Computed values

- SrSn2O3 [#54], In on the Sn site: the study of a defect in HSE06 (with r2SCAN+rVV10's lattice and size correction) donor level below the CBM (HSE06) 2.42 eV, acceptor transition level of the defect above the valence band maximum (HSE06) 1.39 eV, distance of the deepest charge transition level from the closer band edge, calculated with HSE06 1.38 eV
- MgCdZn2Se4 [I-42m], interstitial As: the study of a defect in HSE06 (with r2SCAN+rVV10's lattice and size correction) donor level below the CBM (HSE06) 1.17 eV, acceptor transition level of the defect above the valence band maximum (HSE06) 1.73 eV, distance of the deepest charge transition level from the closer band edge, calculated with HSE06 1.17 eV
- hexagonal Al4SiC4, Zn interstitial defect: the study of a defect in HSE06 (with r2SCAN's lattice and size correction) donor level below the CBM (HSE06) 0.18 eV, distance of the deepest charge transition level from the closer band edge, calculated with HSE06 0.54 eV
- MgCd2Te3 [Cc], interstitial C: the study of a defect in HSE06 (with r2SCAN+rVV10's lattice and size correction) donor level below the CBM (HSE06) 1.50 eV, acceptor transition level of the defect above the valence band maximum (HSE06) 1.88 eV, distance of the deepest charge transition level from the closer band edge, calculated with HSE06 0.65 eV
- BaTi6O13 [#2], Sc on the Ba site: the study of a defect in HSE06 (with r2SCAN's lattice and size correction) donor level below the CBM (HSE06) 0.73 eV, distance of the deepest charge transition level from the closer band edge, calculated with HSE06 0.73 eV
- Ba2Ti3O8 [C2/m], Nb on Ti's site: the study of a defect in HSE06 (with r2SCAN's lattice and size correction) donor level below the CBM (HSE06) 0.81 eV, acceptor transition level of the defect above the valence band maximum (HSE06) 4.17 eV, distance of the deepest charge transition level from the closer band edge, calculated with HSE06 0.81 eV
- Ca11Al14O32 [C2], Lu on Ca's site: the study of a defect in HSE06 (with r2SCAN's lattice and size correction) donor level below the CBM (HSE06) 0.26 eV, distance of the deepest charge transition level from the closer band edge, calculated with HSE06 0.26 eV
- Ba2Y2O5 [C2/m], Rb on Ba's site: the study of a defect in HSE06 (with r2SCAN's lattice and size correction) donor level below the CBM (HSE06) 3.66 eV, acceptor transition level of the defect above the valence band maximum (HSE06) 0.70 eV, distance of the deepest charge transition level from the closer band edge, calculated with HSE06 0.70 eV
- CaTi3O7 [#62], Ga on the Ca site: the study of a defect in HSE06 (with r2SCAN's lattice and size correction) donor level below the CBM (HSE06) 0.99 eV, distance of the deepest charge transition level from the closer band edge, calculated with HSE06 0.99 eV
- ordered CuGaTe1.5S0.5 [#5], Li interstitial defect: the study of a defect in HSE06 (with r2SCAN+rVV10's lattice and size correction) donor level below the CBM (HSE06) 0.21 eV, acceptor transition level of the defect above the valence band maximum (HSE06) 1.35 eV, distance of the deepest charge transition level from the closer band edge, calculated with HSE06 0.21 eV
- 4H-SiC [#186], F on the C site: the study of a defect in HSE06 (with r2SCAN's lattice and size correction) donor level below the CBM (HSE06) 0.29 eV, distance of the deepest charge transition level from the closer band edge, calculated with HSE06 1.23 eV
- CdIn4As4S [#160], Se on the As site: a hydrogen-like model (on r2SCAN+rVV10's band mass) (remark: a hydrogen-like estimate) donor level below the CBM (HSE06) 0.00 eV, distance of the deepest charge transition level from the closer band edge, calculated with HSE06 0.00 eV
- ordered Hf0.75Zr0.25O2 [#2], Mo on the Zr site: the study of a defect in HSE06 (with r2SCAN's lattice and size correction) donor level below the CBM (HSE06) 2.98 eV, acceptor transition level of the defect above the valence band maximum (HSE06) 3.88 eV, distance of the deepest charge transition level from the closer band edge, calculated with HSE06 2.56 eV
- Ag3Cu3P2S8 [#1], Ni interstitial defect: the study of a defect in HSE06 (with r2SCAN's lattice and size correction) donor level below the CBM (HSE06) 1.97 eV, acceptor transition level of the defect above the valence band maximum (HSE06) 2.38 eV, distance of the deepest charge transition level from the closer band edge, calculated with HSE06 0.47 eV
- ordered ZnTe0.25Se0.75 [#160], I on the Te site: a hydrogen-like model (on r2SCAN+rVV10's band mass) (remark: a hydrogen-like estimate) donor level below the CBM (HSE06) 0.02 eV, distance of the deepest charge transition level from the closer band edge, calculated with HSE06 0.02 eV
- Mg6Se5S [#12], Fe on the Mg site: the study of a defect in HSE06 (with r2SCAN's lattice and size correction) donor level below the CBM (HSE06) 2.30 eV, distance of the deepest charge transition level from the closer band edge, calculated with HSE06 0.48 eV